Within MS2, NaLi2VO4 in I-42m, no. 121 is found to have an average volume per atom of 11.3 Å³ per atom.

Sc2InYN4 in C2/m, no. 12 was studied in DFT-LDA, where its calculated band-gap energy equals 0.81 eV.

Cd2Zn2S3Se in Pmm2 was studied in PET-MAD-S 1.6 (machine-learned potential), where its G_Hill equals 22.73 GPa, its Young's modulus (Voigt–Reuss–Hill average) equals 60.92 GPa, its Poisson's ratio (Voigt–Reuss–Hill average) equals 0.340, its longitudinal sound speed in the polycrystalline material equals 4.434 km/s, its transverse elastic wave velocity in the polycrystal equals 2.183 km/s and its Debye temperature ΘD from the average sound velocity equals 256.2 K.

Within PBEsol+DMFT, gamma′-TiCo3 (+0.75% biaxial strain in the (001) plane) is found to have a largest long-lived d-shell local moment in the paramagnetic state of 0.415 μ_B, a maximum short-time (τ = 0) d-shell moment of 1.615 μ_B and a mass enhancement m*/m of 1.697.